Calculated properties

[r2SCAN+rVV10] a-SiCN:H (39 at.% H, Si36N22C28H54), reaction Si-CH3 + H2S → Si-SH + CH4 of one molecule with one Si-CH3 bond, at one 1.88 Å bond picked for a low transition state, with the attacked Si bonded to 1 N and 3 C, and the leaving C to 3 H and 1 Si at angles of 106°, 112° and 116° to the bond, with the molecule beside it, before it reacts (remark: the glass is a bond-switching model): Si–C distance (attacked atom to leaving atom) = 1.88 Å, Si–S_mol distance at the attacked Si = 5.58 Å, separation of the migrating hydrogen from the molecule-derived sulfur = 1.34 Å, distance d(C–H) between the leaving and transferred atoms = 3.00 Å
[ωB97X-D3(BJ)] homogeneous gas-phase silylation step TaI5 + SiH4 → Ta(SiH3)I4 + HI: ΔrS(298 K, 1 bar) = 20.7 J/(mol K), ΣZPE(products) − ΣZPE(reactants) = -3.1 kJ mol⁻¹
[PBEsol ΔSCF on r2SCAN+rVV10 geometries] 4H-SiC(0001) surface functionalized with one OH at each top-layer Si site, Zr atom (in C8H26N4Zr; bonded to 4 N, and to 3 O of the surface) of reacted Zr(NMe2)4 (turned into C8H26N4Zr (with H2 from the slab, on O)), coverage 1.02 per nm² (remark: its lab check passed, but had no case like this; an idealized termination; its calibration, in a metal, may not carry over; other products may be lower; less sure for a transition metal in a compound): Zr 3d5/2 BE (vs. E_vac of the adsorbate-free surface, one-point calibration to experiment) = 185.74 eV
[r2SCAN ΔSCF] amorphous In-Ga-Zn oxide (In:Ga:Zn = 5:1:3), In atom (neighbours O at 2.15, 2.15, 2.17, 2.21, 2.22 and 2.44 Å; nearest metal In at 3.24 Å; 2.68 Å from the defect) at interstitial H (charge +1; as a hydroxyl; nearest metals Zn at 2.3 Å, In at 2.6 Å, In at 2.7 Å, In at 2.7 Å and Zn at 3.0 Å) (remark: not checked against measurements; a learned potential made the glass; without the cell's charged background, about 0.2 eV higher per unit of positive charge): In 3d core-level shift (CLS) from the mean In binding energy in the pristine film = 0.27 eV
[r2SCAN+rVV10] (101) surface of α-cristobalite SiO2 with OCH3 at a coverage of 4.9 nm⁻², surface Si atom (bonded to 4 O; 2.3 Å below the surface's top heavy atom; one of 4 alike): smallest bond length d(Si–O) = 1.61 Å, largest bonded Si–O distance = 1.62 Å
[r2SCAN-D4//ωB97X-D3(BJ)] the gas-phase dissociation TiF4(AsH3) → TiF4 + AsH3 (remark: not checked against measurements): energy required to break the bond at T = 0 K = 0.13 eV
[transition-state theory with Eckart tunneling on PBE0-D3(BJ)//ωB97X-D3(BJ)] abstraction Al(CH3)3(g) + CH3(g) → Al(CH2)(CH3)2(g) + CH4(g): log₁₀ of the second-order rate constant (cm³ molecule⁻¹ s⁻¹) in the infinite-pressure limit at 100 °C = -16.1, log₁₀ of the second-order rate constant (cm³ molecule⁻¹ s⁻¹) in the infinite-pressure limit at 200 °C = -15.4, log₁₀ of the second-order rate constant (cm³ molecule⁻¹ s⁻¹) in the infinite-pressure limit at 300 °C = -14.9, log₁₀ of the second-order rate constant (cm³ molecule⁻¹ s⁻¹) in the infinite-pressure limit at 400 °C = -14.5
[ωB97M-V/SMD//B3LYP-D4] the aqueous cleavage of the Si-N bond of Si(NH2)2F-NHSiH3 (a cluster model of silicon nitride) by HF2⁻ with NH4⁺, 3 further explicit waters, etchant at 1 mol/L, its parts already together, associative path (remark: this method missed its lab check; probably overstates the barrier, as another protonated group would leave first; another path, with a much lower barrier, may be taken instead; ωB97M-V's Si-N barriers are far below those from measured etch rates): ΔG‡ at 25 °C (maximum rise in G from the reactants or any prior minimum) = 58.1 kJ mol⁻¹, log10(k_Eyring/s⁻¹) per bond at 25 °C with 1 mol/L pre-associated etchant = 2.6
[rev-vdW-DF2] the reaction N2O* → N2* + O* on Ru(0001) (remark: this method missed its lab check): reaction barrier measured from the adsorbed reactant = 0.04 eV, saddle-point energy with respect to the gaseous reactant = -1.21 eV
[LAK on r2SCAN geometries] low-density a-InGaZnO4 model with ρ = 5.24 g·cm⁻³, In atom (bonded to 6 O at 2.09 to 2.28 Å), defect-free, quenched sample 6 (remark: such values missed their lab check, which had only other elements; a learned potential made the glass): ¹¹⁵In quadrupole coupling C_Q (eQV_zz/h) = -192 MHz
[r2SCAN ΔSCF on r2SCAN+rVV10 geometries] OH-terminated amorphous Al2O3 (7.2 OH nm⁻²), N atom (in C8H25MoN4; bonded to 2 C and Mo; accepting an H bond from O) of reacted Mo(NMe2)4 (turned into C8H25MoN4 (with H from the slab, on O)), coverage 0.90 per nm² (remark: not checked against measurements; one small patch, and a learned potential made the glass; the surface is metastable, as it has a lower form; other products may be lower): core-level N 1s binding-energy shift (relative to N bonded to 2 C and Mo in gaseous Mo(NMe2)4) = 0.44 eV, initial-state part of the N 1s shift (relative to N bonded to 2 C and Mo in gaseous Mo(NMe2)4) = 1.23 eV, final-state (screening) part of the N 1s shift (relative to N bonded to 2 C and Mo in gaseous Mo(NMe2)4) = -0.79 eV
[r2SCAN+rVV10] Cu(100) surface carrying 7.9 adsorbed iodine atoms per nm², with no termination before adsorption, 1.01 nm² cell (remark: a rebuilt layer, which a real surface needn't reach): q_I from Bader charge analysis, averaged over added I with 2 Cu in the first coordination shell = -0.34 e, average I–Cu distance for added I with 2 bonded Cu neighbours = 2.623 Å
[r2SCAN-D4//ωB97X-D3(BJ)] protolytic elimination of HCl from RhCl3 + CH3OH to form Rh(CH3O)Cl2 in the gas phase (remark: the same calculation in ωB97M-V missed its lab check on transition metals' reaction enthalpies; a ground state's spin is unsure): ΔH_rxn at 298 K = -0.3 kJ mol⁻¹
[PBEsol at r2SCAN's lattice] ZnO, pair made of a Sn dopant on a Zn site and a S dopant on an O site, charge +2, C3v symmetry (remark: further local modes may be missing): mean S–Zn distance (defect S to 3 Zn neighbours) = 2.284 Å
[transition-state theory on PBE0-D3(BJ)] the gas-phase reaction GeF4 + H2O → GeF3(OH) + HF (remark: not checked against measurements; the barrier from the reactants' complex may be much higher): log10 of the pseudo-first-order rate coefficient (s⁻¹) at 200 °C under 100 Pa of the co-reactant = -2.1, log10 of the pseudo-first-order rate coefficient (s⁻¹) at 300 °C under 100 Pa of the co-reactant = -1.2, log10 of the pseudo-first-order rate coefficient (s⁻¹) at 400 °C under 100 Pa of the co-reactant = -0.5
[HSE06 on r2SCAN geometries] AlN in P6_3mc, ordered alloy with Mn substituting for 1 of 8 Al atoms, wurtzite structure, neutral Al7MnN8 cell of symmetry P3m1, in shear on (10-10) along [-12-10], other stresses relaxed (remark: on a coarse k-mesh that may miss the band edges): energy gap Eg at the strain where the r2SCAN stress is largest (top of the filled states to bottom of the empty states, vanishing if the solute adds free electrons or holes) = 1.30 eV
[scalar-relativistic PBE0] an isolated pair of neutral Ga and Os atoms, lowest electronic state found, relative to the separate atoms (remark: not checked against measurements): pair interaction energy at an interatomic distance of 0.8 Å = 463.5 eV, pair interaction energy at an interatomic distance of 0.9 Å = 279.6 eV
[r2SCAN meta-GGA] a-InGaZnO (In:Ga:Zn = 1:3:6), In atom (neighbours O at 2.03, 2.05, 2.13, 2.42, 2.47 and 2.49 Å; nearest metal Zn at 3.19 Å), defect-free, quenched sample 4 (remark: not checked against measurements; a learned potential made the glass): In 1s XPS binding energy shift (initial-state approximation) referenced to the mean of all In sites in the defect-free film = 0.21 eV
[scalar-relativistic ωB97M-V] isolated neutral Pd–Sb diatomic system, lowest electronic state found, head-on collision, by centre-of-mass energy (remark: not checked against measurements): r_min at 1 eV = 1.994 Å, r_min at 3 eV = 1.888 Å, r_min at 10 eV = 1.703 Å, r_min at 30 eV = 1.486 Å, r_min at 100 eV = 1.224 Å, r_min at 300 eV = 0.971 Å
[DFT (PBEsol)] Y-doped monoclinic ZrO2 (P21/c) with Y on 6.25% of cation sites and charge-compensating vacancies on 1.56% of O sites, clamped to the polar phase's (001) plane at -3% biaxial strain, in its own lowest orientation, one quasi-random Zr30Y2O63 cell (remark: not checked against measurements): ΔE relative to the polar Pca2_1 film = -24.4 meV per formula unit
[ωB97X-D3(BJ)] reactant complex of the gas-phase reaction Si(CH3)3(NHSi(CH3)3) + Si(OH)2(OSiH3)2 → Si(CH3)3(OSi(OH)(OSiH3)2) + Si(CH3)3(NH2), singlet; second reactant: a molecular model of a geminal silanol; surface modeled: silica: entropy relative to the separated reactants at 298 K and 1 bar = -196.8 J/(mol K), Σq_Hirshfeld (atoms of reactant 1) = 0.09 e
[DFT-LDA] polar orthorhombic (Pca21) HfO2, (101) film at -2% biaxial strain, single domain, axis 1 the long one and 3 along the polarization as counted from fluorite (remark: not checked against measurements): e33 piezoelectric coefficient = -1.76 C/m², e31 piezoelectric coefficient = -1.17 C/m², e32 piezoelectric coefficient = -1.66 C/m², e15 piezoelectric coefficient = -0.15 C/m², e24 piezoelectric coefficient = 0.69 C/m²
[r2SCAN meta-GGA] polar orthorhombic (Pca21) HfO2 with N on 3.12% of the anion sites and F on 3.12% of the anion sites, stress-free, Hf32O60N2F2 cell: mean strain-clamped static permittivity, electronic plus ionic = 21.4, static dielectric constant along the long a axis at fixed strain = 19.2, static dielectric constant along b at fixed strain = 22.5, clamped static relative permittivity along the polar axis c = 22.4
[r2SCAN-D4/SMD//B3LYP-D4] aqueous cleavage of the In-O bond of In(OH)2(H2O)-OZn(OH)(H2O)2 (a cluster model of an oxide of In, Ga, Zn or Sn, such as IGZO or ITO) by HF2⁻, 3 further explicit waters, etchant at 1 mol/L, a path on which the metal first binds the new group (remark: this method missed its lab check; the change with temperature is unreliable; the metal has fewer neighbors than in many solids, so may react far more easily than its film; the metal may hold too few waters; ωB97M-V's barriers on metals are below measured ones; forms with a further bridge, which can be much lower, were left out): log10 k (Eyring, per bond, k in s⁻¹, 80 °C, 1 M etchant) = 8.0
[HSE06 on r2SCAN geometries] amorphous In-Ga-Zn oxide (In:Ga:Zn = 4:1:1), O atom (neighbours In at 2.11 Å (which has 5 O), In at 2.12 Å (5 O), In at 2.13 Å (6 O), Zn at 2.15 Å (4 O); 2.58 Å from the defect) at an O vacancy holding one H (charge +1; as H on metal; the missing O was bonded to 3 In and 1 Zn; nearest metals Zn at 1.9 Å, In at 2.1 Å, In at 2.2 Å, In at 2.4 Å and In at 3.6 Å) (remark: such values missed their lab check; a learned potential made the glass): ¹⁷O quadrupolar coupling constant C_Q = 3.10 MHz, EFG asymmetry parameter η = 0.58
[r2SCAN-D4//ωB97X-D3(BJ)] gaseous NHSiMe3, name: trimethylsilylaminyl radical (remark: this method's mean absolute error is over its lab check's limit): AEA = 1.65 eV
[r2SCAN + spin-orbit coupling + Boltzmann transport with a constant mean free path] LuB4 in P4/mbm, r2SCAN structure (remark: not checked against measurements): transverse ordinary magnetoresistance Δρ/ρ0 (three-axis mean, B × mean free path = 100 T·nm) = 3.9 %, transverse ordinary magnetoresistance Δρ/ρ0 (three-axis mean, B × mean free path = 1000 T·nm) = 100 %, orbital LMR at B × MFP = 100 T nm (mean of three axes) = 1.5 %, orbital LMR at B × MFP = 1000 T nm (mean of three axes) = 24 %
[scalar-relativistic r2SCAN] an isolated pair of neutral P and Ga atoms, lowest electronic state found, positive if the Ga end is positive: net electric dipole at a pair distance of 0.5 Å = 0.74 D, net electric dipole at a pair distance of 0.6 Å = 0.09 D, net electric dipole at a pair distance of 0.7 Å = 0.03 D, net electric dipole at a pair distance of 0.8 Å = 0.19 D, net electric dipole at a pair distance of 0.9 Å = 0.35 D, net electric dipole at a pair distance of 1 Å = 0.55 D
[r2SCAN+rVV10] free-standing (111) slab of polar orthorhombic (Pca21) ZrO2 with 3 cation layers, polar axis c, 1×2 cell, with 1 × (O²⁻ added on the positive face and O²⁻ taken off on the negative face) per 92 Å² cell (remark: not checked against measurements): surface energy (mean of both faces) = 1.49 J/m², energy with respect to the bulk monoclinic (P21/c) phase = 745.7 meV per cation, energy of the parent bulk crystal relative to the bulk monoclinic (P21/c) phase = 34.8 meV per cation, per-pair energy of adding charges to the surfaces of the bare film (negative means energetically favourable) = -0.318 eV, E_vac at the face with positive polarisation charge referenced to E_vac at the face with negative polarisation charge = 0.12 eV, ΔIP vs. bare film (bulk VBM reference, mean of both surfaces) = -0.14 eV
[r2SCAN meta-GGA] C at the Σ5 (210)[001] symmetric tilt grain boundary in fcc Ir, most stable site, one solute atom per 0.83 nm²: distance from the C solute to the nearest Ir atom = 2.04 Å, C solute charge from Bader analysis = -0.63 e, V_Vor(C solute) = 10.0 Å3
[LAK on r2SCAN geometries] amorphous In-Ga-Zn oxide (In:Ga:Zn = 4:2:3), Zn atom (neighbours O at 1.90, 1.97, 2.04 and 2.15 Å; H at 1.72 Å; nearest metal Zn at 2.76 Å; 1.72 Å from the defect) at interstitial H (charge 0; as H on metal; nearest metals Zn at 1.7 Å, In at 2.4 Å, Zn at 3.0 Å, In at 3.2 Å and Zn at 3.2 Å) (remark: a learned potential made the glass; the structure isn't a minimum in HSE06; the isotropic part lacks core polarization; this form is never the stable one in HSE06): isotropic ⁶⁷Zn hyperfine coupling constant = -84.0 MHz, principal ⁶⁷Zn HFCC (smallest in magnitude) = -64.0 MHz, ⁶⁷Zn hyperfine principal value (intermediate in magnitude) = -81.0 MHz, principal value of A(⁶⁷Zn) with the largest magnitude = -108 MHz
[LAK on r2SCAN geometries] a-InGaZnO (In:Ga:Zn = 1:2:1), Ga atom (bonded to 4 O at 1.83 to 1.89 Å) (the lower in coupling of 2 such), defect-free, quenched sample 4 (remark: such values missed their lab check; a learned potential made the glass): NQCC C_Q for Ga-71 = -16.0 MHz